Simulation summary

## Al₂O₃ on (110) In₀.₅Ga₀.₅As, As atom (bonded to 1 Si at 2.42 Å, 1 Ga at 2.49 Å and 1 In at 2.67 Å; bonded to the added Si; 0.6 Å into the In0.5Ga0.5As from the interface) at a Ga dangling bond (backed by three As) with Si in place of the Ga (charge +1; spin moment 1 μB; 1.0 Å into the In0.5Ga0.5As from the interface) in a stack
PBEsol ΔSCF on HSE06 geometries results
remark: atoms' shifts narrowly missed their lab check; one small model of the interface; the alloy is an ordered stand-in; the mean of any spin-split line
As 3d BE shift (reference: mean line position inside defect-free In₀.₅Ga₀.₅As): 0.24 eV

## β-Si₃N₄ (space group No. 176), Ag dopant on a Si site, charge +1, spin 2, about Cs symmetry, nucleus: Si with 4 N at 1.71 to 1.74 Å, 4.14 Å from the atom with the most spin, mean of 2 alike
r²SCAN on HSE06 geometries results
remark: the ground state is unsure; the isotropic part lacks core polarization
²⁹Si Fermi contact term: 4.81 MHz
anisotropic HF interaction constant b for ²⁹Si (defined by A∥ = a + 2b): -0.25 MHz

## 4-layer GaSe with AbbA BccB CaaC AccA stacking, stacking notation starts at the bottom, capitals mark anions
rev-vdW-DF2 results
remark: not checked against measurements
lattice constant set equal to that of the freestanding monolayer: 3.783 angstrom
electrostatic potential of the top vacuum region relative to the bottom one: -46.9 mV
out-of-plane dipole moment per unit area P_2D (positive upward): -0.415 pC/m

## RhCl(CO)₂ on Rh(100)
RPBE//rev-vdW-DF2 results
remark: the same calculation in rev-vdW-DF2 missed its lab check; some starts fell apart, so it may be short-lived
adsorption energy E_ads (negative = bound): -2.44 eV
ΔEf (vs. Rh(s), CH₄(g), H₂O(g), HCl(g), H₂(g)): 2.20 eV

## α-cristobalite SiO₂(101) with a single-silanol density of 4.9 nm⁻², reaction O-SiHCl2* + H2 → O-SiH2Cl* + HCl (co-reactant's ligand exchange; following O-H* + SiHCl3 → O-SiHCl2* + HCl; the grafted Si is bonded to one O of the surface), simulation cell of area 1.63 nm²
rev-vdW-DF2//r²SCAN+rVV10 results
remark: not checked against measurements
E(pre-reaction complex) − E(surface) − E(gas-phase reactant): -0.05 eV
net energy change from isolated reactants to isolated products: 1.02 eV
reaction energy ΔE at the best site sampled, with reactants and products at infinite separation: 0.94 eV
energy of the adsorbed products relative to the separated reactants, prior to desorption: 0.85 eV
desorption energy of the gaseous byproduct: 0.18 eV

## HCOO adsorbed on Ru(0001) precovered with 1.3 cod per nm², 1.59 nm² cell, cod: 1,5-cyclooctadiene
rev-vdW-DF2 results
remark: this method missed its lab check on clean surfaces
formation energy w.r.t. H₂O(g) + CH₄(g) + H₂(g): 0.65 eV

## zinc blende GaSb, defect pair of a Sb vacancy and interstitial H, charge 0, atom: Sb with 4 Ga at 2.61 to 2.69 Å, 4.4 Å from the defect
HSE06 ΔSCF on r²SCAN geometries results
remark: such values missed their lab check, which had only other elements; one k-point can split like atoms by about 0.3 eV
ΔEB(Sb 3d) relative to the perfect crystal: 0.14 eV

## hexagonal Be (space group No. 194), under (0001)[1-100] shear, all other stress components relaxed
r²SCAN results
remark: this method missed its lab check
τ_ideal (true shear stress, first peak): 17.4 GPa
ratio of ideal shear strength to shear modulus: 0.099

## ferroelectric orthorhombic HfO₂, defect pair of an Al dopant on a Hf site and a N dopant on an O site, charge +3, at a 3-fold site of O, C1 symmetry, local vibrational mode: the 2nd highest of 2, an asymmetric O-N-O stretch
HSE06 at r²SCAN's lattice results
remark: its lab check passed, but had no case like this
harmonic wavenumber: 1047 1/cm

## a single Pt adatom on Si(100)-(2×1), with one Cl on each dimer atom
r²SCAN+rVV10 results
remark: this method missed its lab check on metal adatoms; the adatom is metastable, as it's lower once it enters or rearranges the surface
energy change on adsorbing an isolated atom on the surface (negative if bound): -5.039 eV

## Si3H8 adsorbed on Si-terminated tetragonal WSi2(112) precovered with 4.0 N(CH3)2 per nm², 1.24 nm² cell
rev-vdW-DF2 results
Bader net charge Q_ads: 0.00 e
adsorption-induced work function change: 0.11 eV
highest harmonic vibrational frequency of the adsorbate: 2156 1/cm

## wurtzite GaN (space group P63mc), Cd on Ga's site next to Zn on Ga's site, charge -1, spin 1/2, about C1 symmetry, nucleus: Ga with 4 N at 1.91 to 1.95 Å, 1.91 Å from the atom with the most spin
HSE results
remark: the isotropic part lacks core polarization
⁶⁹Ga principal hyperfine coupling constant (smallest in magnitude): -85.7 MHz
gallium-69 hyperfine parameter along the principal axis of second-strongest coupling: -87.1 MHz
principal value of A(⁶⁹Ga) with the greatest magnitude: -90.6 MHz

## wurtzite ZnO (space group No. 186), defect pair of a N dopant on an O site and a Zn vacancy, total magnetic moment 2 μB for q = -1 and 1 μB for q = -2
HSE results
remark: one charge is never the lowest (negative U); such values missed their lab check
Franck–Condon energy EFC in final charge state -1, from the ground-state geometry of initial charge state -2: 0.67 eV
Huang–Rhys factor S for relaxation in charge state -1 from the geometry of charge state -2: 22
effective mode energy in charge state -1, one-dimensional -1/-2 configuration coordinate: 24 meV
Franck–Condon energy EFC in final charge state -2, from the ground-state geometry of initial charge state -1: 0.91 eV
Huang–Rhys factor S for relaxation in charge state -2 from the geometry of charge state -1: 25
effective mode energy in charge state -2, one-dimensional -1/-2 configuration coordinate: 32 meV

## added Ge atom in a-ZrO₂, charge state +4, EF at midgap, averaged over the lowest-energy site of each cell
r²SCAN results
remark: not checked against measurements; a learned potential made the glass
E_sol (ref. bulk Ge): -0.25 eV
solution energy relative to a free Ge atom: -4.13 eV

## alpha-Ga2O3 (space group R-3c), As on O's site, charge +5, As relaxed off the site, like an interstitial beside a vacancy
GGA-PBEsol results
closest As···O contact distance among O atoms adjacent to As or to its site before relaxation: 1.75 angstrom
stretching constant k(As–O) for the nearest O among atoms neighboring As or its starting site: 21.4 eV/Å²
2nd shortest As–O distance, counting neighbors of As and of its unrelaxed position: 1.78 angstrom
As–O stretching force constant for the 2nd nearest O atom among the neighbors of As and of its initial site: 17.8 eV/Å²
d(As–O) for the 3rd closest O neighboring As or its starting site: 2.17 angstrom
k_stretch(As–O) for the 3rd closest O to As among those adjacent to it or to its initial site: -0.6 eV/Å²

## wurtzite AlN (space group No. 186), Cr dopant on an Al site, charge +2, spin 1/2, about Cs symmetry, nucleus: N with 1 Cr at 1.80 Å and 3 Al at 1.97 to 1.99 Å, 1.8 Å from the atom with the most spin, mean of 2 alike
r²SCAN on HSE06 geometries results
quadrupolar coupling constant CQ for nitrogen-14: -0.94 MHz
net spin within the atom's Voronoi cell: -0.012 electrons

## lateral Si diffusion within the coincidence-lattice interface of Cu(111) on N-terminated TiN(111), periodic interface cell with 4:3 surface cells, 30° between the lattices, TiN strain -2.4% × -2.4%
RPBE results
remark: the same calculation in r2SCAN missed its lab check; an idealized interface
energy of substitutional Si above the most favourable Si configuration there: 0.00 eV
relative stability of the Si_Cu–V_Cu pair (energy above the most stable Si state there): 0.14 eV

## loss of one O atom from adsorbed CCCH(O)O to the Ir(100) surface, leaving CCCHO* and O*
harmonic transition-state theory on rev-vdW-DF2 results
remark: this method missed its lab check on barriers
log10(k1/s⁻¹), forward step, T = 200 °C: 12.0
log10(k1/s⁻¹), forward step, T = 300 °C: 12.3
log10(k1/s⁻¹), forward step, T = 400 °C: 12.5
log10 of the backward rate constant in site⁻¹ s⁻¹ at 300 °C and unit coverages: 4.4

## MoP (space group P-6m2), dissolved Os, rich limits set by the pure elements or spontaneous vacancies, ignoring other compounds
RPBE on r²SCAN geometries results
remark: the same calculation in r2SCAN missed its lab check; this route is in doubt
activation energy for Mo-vacancy-mediated diffusion at equilibrium under Mo-rich conditions, referenced to the most stable site: 5.66 eV
activation energy for P-vacancy-mediated diffusion at equilibrium under Mo-rich conditions, referenced to the most stable site: 4.69 eV
activation energy for Mo-vacancy-mediated diffusion at equilibrium under P-rich conditions, referenced to the most stable site: 4.41 eV
activation energy for P-vacancy-mediated diffusion at equilibrium under P-rich conditions, referenced to the most stable site: 8.46 eV

## the gas-phase ion-pair formation e⁻ + MoO2(NMe2) → MoO2⁻ + NMe2⁺ (rearranged) + e⁻
CCSD(T)//ωB97X-D3(BJ) results
remark: not checked against measurements; some of this molecule's thresholds have a large triples correction
0 K thermochemical limit for the reaction: 7.70 eV

## Si DB backed by three C atoms near the 4H-SiC(0001)/Al₂O₃ interface, 0.8 Å into the 4H-SiC from interface 1, the Si face, (0001), of 4H-SiC against Al2O3, total charge 0, reaction: Si• + NH3 → Si-NH2 + H
r²SCAN results
remark: one path at one site in one model; an end point may not be fully relaxed; not checked against measurements
energy change from the isolated neutral dangling bond and gaseous NH₃ to the final state: -0.37 eV

## cubic SrTiO₃, Co dopant on a Sr site
r²SCAN results
remark: this charge state isn't settled
minimum Co–O interatomic distance in charge state +2: 1.82 angstrom
Co off-site displacement, q = +2: 1.13 angstrom

## added Zn atom in a-GeO₂, EF at midgap
DD-PBE0 on r²SCAN geometries results
remark: not checked against measurements; a learned potential made the glass
thermodynamically stable charge state: 2 e

## amorphous In-Ga-Zn oxide (In:Ga:Zn = 4:1:1), Zn atom (bonded to 4 O; 2.67 Å from the defect) at interstitial H (charge -1; as a hydroxyl; nearest metals In at 2.4 Å, Ga at 2.5 Å, In at 2.5 Å, In at 2.6 Å and Zn at 2.7 Å)
r²SCAN results
remark: such values missed their lab check; a learned potential made the glass; it may ionize in a larger cell; metals trap two of the electrons, and in HSE06 such forms are almost never as stable as charge +1; includes a lasting rearrangement of the glass
C_Q (e²qQ/h) of ⁶⁷Zn: 37.2 MHz
quadrupolar asymmetry parameter ηQ: 0.68